Calculated properties

Compound & Space group & System & Theory & Result \\
\hline
Al$_{3}$BC & P3m1, #156 & - & r²SCAN & bulk modulus 93 GPa \\
MgSr$_{4}$SiTe$_{2}$Se & P4/nmm, #129 & - & r2SCAN+rVV10 & volume 32 Å³ per atom \\
Ni5O8 & P3121 & - & r2SCAN+U & bulk modulus 161 GPa \\
CaCs$_{2}$GeO$_{4}$ & I-4, #82 & (100) surface plane & r²SCAN & surface energy 0.6 J/m² \\